Simulation summary

RbF [R3m, no. 160] by SOGGA → calculated band-gap energy 5.35 eV; vs experiment: RbF (rock salt, Fm-3m): band gap 10.3 eV (mostly low-temperature values)
C2H7N3S2 [P-1, no. 2], at 2 GPa by LDA → calculated band-gap energy 1.31 eV
Hf2PtSe3Te3 [Cm], +1.6% uniaxial strain along [100] by HSE12 → calculated band-gap energy 0.95 eV
Co2Pt2PdNi [P4mm, no. 99], +1.5% biaxial strain in the (001) plane by AM05 → calculated band-gap energy 0.00 eV
Na2ZnBr4 [Cmmm, no. 65], +1% biaxial strain in the (001) plane by HSEsol → calculated band-gap energy 4.35 eV
Ta3Nb3W4Mo4 [Cmmm] by PBEsol → calculated band-gap energy 0.00 eV
SnSeO [P31, no. 144] by HSE06 → calculated band-gap energy 2.07 eV
rhombohedral UCdO4, +3% biaxial strain in the (0001) plane by r²SCAN+SOC → calculated band-gap energy 2.04 eV